crystal & space group & case & method & remark & result \\
\hline
cubic Y2O3 & Ia-3 & Ca on Y's site next to interstitial H, charge -1, spin 1/2, on the Y site with 6 O at a mean 2.28 Å, about C1 symmetry & hybrid DFT (HSE06) & this charge is never the stable one & total spin population on the Ca atoms 0.00 electrons; total spin population on the H atoms 0.58 electrons; total spin population on the O atoms 0.42 electrons; total spin population on the Y atoms 0.00 electrons \\
GaN (gallium nitride) & - & Ca–In defect pair (Ca$_{\mathrm{Ga}}$–In$_{\mathrm{Ga}}$), charge state +1, S = 1, approximately Cs symmetry & r²SCAN on HSE06 geometries & - & total spin population on the Ca atoms 0.07 electrons; total spin population on the Ga atoms -0.06 electrons; total spin population on the In atoms 0.00 electrons; total spin population on the N atoms 1.99 electrons \\